Simulation summary

a free-standing (101) film of 8 cation layers cut from polar orthorhombic (Pca21) ZrO2 (polar axis c, with 3 H2O taken up on each face per 37 Å² cell) was studied in LDA on r2SCAN+rVV10 geometries (remark: not checked against measurements), where its E(parent bulk) − E(monoclinic P21/c bulk) equals 40.1 meV per cation.

Within r2SCAN+rVV10, a free-standing (111) film of 5 cation layers cut from non-polar orthorhombic (Pbcn) HfO2 (indexed on a 4.9 × 5.7 × 5.2 Å cell, with 2 × (O replaced by NH) on each face per 48 Å² cell) (remark: not checked against measurements) is found to have an E(parent bulk) − E(monoclinic P21/c bulk) of 120.4 meV per cation.